Simulation summary

r2SCAN on r2SCAN+rVV10 geometries gives an unsupported 6-cation-layer ZrO2 (111) slab cleaved from the monoclinic P21/c phase (bare, Ge_Zr doping, 1 per 49 Å² cell, dopants in the topmost cation layer) (remark: not checked against measurements; includes a lasting rearrangement of the host) an energy of solution of germanium from rutile GeO2, forming monoclinic ZrO2 of 0.339 eV per Ge and a change in E_vac(dopant side) − E_vac(far side) due to doping of 0.40 eV.